Computed values

At the r2SCAN level, monoclinic Ge1 Si4 Sn3 (space group P2) shows a formation energy of 0.14 eV/atom.
At the PBEsol level, monoclinic Ge1 Pt2 Si1 (space group P2_1/m) shows a formation energy of -0.62 eV/atom.
At the PBE+D3(BJ) level, cubic Cs2 Hg1 Te1 (space group Fm-3m) shows a formation energy of -0.78 eV/atom.
At the rev-vdW-DF2 level, monoclinic N2 O1 Si1 Ti1 (space group Cc) (remark: doubtful: it includes the strain energy of another functional's geometry) shows a formation energy of -1.79 eV/atom.
At the r2SCAN level, Ga4As3Sb (space group Cm) shows a formation energy of -0.37 eV/atom.
At the PBEsol level, hexagonal Mn1 Ni1 P1 (space group P-62m) shows a formation energy of -0.63 eV/atom.
According to PBEsol, monoclinic Li4 N4 Nb1 Sc1 (space group P2/m) has a formation energy of -1.13 eV/atom.
According to LDA, Sn2Sb2Te5 (space group R3m) has a formation energy of -0.15 eV/atom.
According to PBE, orthorhombic Cs1 Ni3 Sn3 (space group Pmmn) has a formation energy of 0.05 eV/atom.
At the vdW-DF-cx level, hexagonal Ga1 Te4 V1 (space group P-6m2) (remark: doubtful: it includes the strain energy of another functional's geometry) shows a formation energy of -0.08 eV/atom.
According to MACE-MPA-0 (machine-learned potential), tetragonal Ge3 Pd4 Si1 (space group I4mm) has a formation energy of -0.40 eV/atom.
At the SevenNet-0 (machine-learned potential) level, monoclinic Mg3 Ni4 Si3 (space group Pm) shows a formation energy of -0.39 eV/atom.